Computed values

- 4H-carborundum, Mg_Si-Sc_Si pair, 4H polytype, charge 0, spin 3/2, on the hexagonal site of Si and the quasi-cubic site of Si, about Cs symmetry, nucleus: Si with 4 C at 1.85 to 1.89 Å, 3.49 Å from the atom with the most spin, mean of 2 alike: HSE06 (remark: the ground state is unsure; the isotropic part lacks core polarization) isotropic ²⁹Si hyperfine coupling a 8.66 MHz, axial ²⁹Si hyperfine coupling b (A∥ = a + 2b) -0.46 MHz